First-principles data

1. PbSn2O3 (space group P21/m), (010) surface, 3.9 Å film: GGA-PBEsol γ<sub>surf</sub> 0.5 J/m2
2. InB<sub>3</sub>P<sub>2</sub>Sb<sub>2</sub> (space group No. 160), (11-20) surface plane, 7.4 Å thick layer: r²SCAN γ<sub>surf</sub> 0.7 J/m2
3. MgSiN<sub>2</sub> (magnesium silicon nitride) (space group No. 166), (11-20) surface plane, 7.1 Å thick layer: r2SCAN+rVV10 (remark: doubtful: it includes the strain energy of another functional's geometry) γ<sub>surf</sub> 2.9 J/m2
4. Ni<sub>2</sub>GeSi (space group No. 26), (010) surface plane, 17.2 Å thick layer: PET-OMat-S (machine-learned potential) γ<sub>surf</sub> 1.8 J/m2
5. orthorhombic lithium indium diselenide, (010) surface plane, 8.6 Å thick layer: r2SCAN+rVV10 γ<sub>surf</sub> 0.5 J/m2
6. FePtGa<sub>2</sub> (space group No. 123), (110) surface plane, 6.3 Å thick layer: PW91 (remark: doubtful: it includes the strain energy of another functional's geometry) γ<sub>surf</sub> 1.2 J/m2
7. CsLiCrO<sub>4</sub> (cesium lithium chromate) (space group No. 216), (110) surface plane, 14.5 Å thick layer: GGA-PBE (remark: doubtful) γ<sub>surf</sub> 0.3 J/m2
8. GaAl2As3 (space group I-4m2), (100) surface, 10.0 Å film: GGA-PBE (remark: doubtful: it includes the strain energy of another functional's geometry) γ<sub>surf</sub> 0.7 J/m2
9. AlYO3 (space group P3m1), (11-20) surface, 6.6 Å film: LDA γ<sub>surf</sub> 0.5 J/m2
10. Ac (space group Fm-3m), (110) surface, 9.8 Å film: r²SCAN γ<sub>surf</sub> 0.7 J/m2
11. Cu<sub>5</sub>Zn<sub>2</sub> (space group No. 166), (11-20) surface plane, 6.6 Å thick layer: GGA-PBEsol (remark: doubtful: it includes the strain energy of another functional's geometry) γ<sub>surf</sub> 2.1 J/m2
12. cubic boron arsenide (space group No. 216), (110) surface plane, 15.3 Å thick layer: GGA-PBEsol (remark: doubtful: it includes the strain energy of another functional's geometry) γ<sub>surf</sub> 1.7 J/m2